When the (Sb_Sn–Zn_Sn) defect complex in rutile tin dioxide (P4_2/mnm, No. 136) (charge 0, spin 1/2, about Cs symmetry, nucleus: Sn with 6 O at 2.00 to 2.13 Å, 2.13 Å from the atom with the most spin) is calculated with HSE06 (remark: the isotropic part lacks core polarization), the smallest-magnitude principal value of the ¹¹⁹Sn hyperfine tensor is 138 MHz, the ¹¹⁹Sn hyperfine A-tensor eigenvalue with the second-largest absolute value is 141 MHz and the A(¹¹⁹Sn) principal value (largest in magnitude) is 156 MHz.